DFT results

| compound | space group | theory | result | measured |
|---|---|---|---|---|
| copper aluminum diselenide | P42/m, tetragonal | r2SCAN+rVV10 | bulk modulus B_0 18 GPa | CuAlSe2 (chalcopyrite, I-42d): bulk modulus = 84 GPa |
| TaW7 | P4/mmm, tetragonal | DFT-r2SCAN | interband part of Im ε(ω) at a photon energy of 0.5 eV 35; interband part of Im ε(ω) at a photon energy of 0.75 eV 24; interband part of Im ε(ω) at a photon energy of 1 eV 26; interband part of Im ε(ω) at a photon energy of 1.25 eV 30; interband part of Im ε(ω) at a photon energy of 1.5 eV 30; interband part of Im ε(ω) at a photon energy of 2 eV 24 | - |
| BaMn2As2 | I4/mmm | DFT-r2SCAN | shear modulus of elasticity 29.7 GPa; elastic modulus 74.3 GPa; Poisson ratio (ν) 0.25; volumetric mass density 5.64 g/cc; K 49.8 GPa; Ranganathan–Ostoja-Starzewski anisotropy index 0.39 | - |
| Y2NBrCl | P3m1, trigonal | r2SCAN+rVV10 | mean atomic volume 21.3 Å^3/atom | - |
| Ca3Cu4Si4 | Immm | DFT-r2SCAN | plasma energy 3.88 eV; v_F,rms 4.72 ×10⁵ m/s; ρ_0 × λ 16.5 ×10⁻¹⁶ Ω m²; minimum plasma energy ħω_p 3.56 eV; Drude plasma energy (maximum over directions) 4.37 eV; resistivity scaling figure of merit ρλ for the best axis 13.4 ×10⁻¹⁶ Ω m² | - |
| Co9Te16 | P2/m | DFT-r2SCAN | formation energy -0.14 eV/atom | - |
| W2CrAl | Immm, orthorhombic | DFT-r2SCAN | single-crystal elastic constant C44 88.0 GPa; single-crystal elastic constant C55 160 GPa; single-crystal elastic constant C66 174 GPa | - |
| Ba3FeO4 | R-3c, rhombohedral | r2SCAN+SOC | Fe orbital moment for magnetization along the c axis 0.010 Bohr magnetons; Fe orbital magnetic moment (spin quantization axis along a) 0.038 Bohr magnetons | - |
| SrAg6Ga2 | P4/mmm, tetragonal | DFT-r2SCAN | R at λ = 450 nm 68 %; R at λ = 550 nm 74 %; R at λ = 633 nm 76 %; R at λ = 650 nm 76 % | - |
| Na6CoS4 | P63mc, hexagonal | DFT-r2SCAN | avg. Bader charge (Na) 0.84 e; avg. Bader charge (Co) 0.84 e; avg. Bader charge (S) -1.47 e | - |
| KCu6Cl12 | R-3, rhombohedral | r2SCAN+rVV10 | mean atomic volume 22.3 Å^3/atom | - |
| Ce4FeBi2 | I4/mmm, tetragonal | r2SCAN+rVV10 | closest Ce–Fe contact distance 2.39 angstrom; closest Ce–Bi contact distance 3.36 angstrom | - |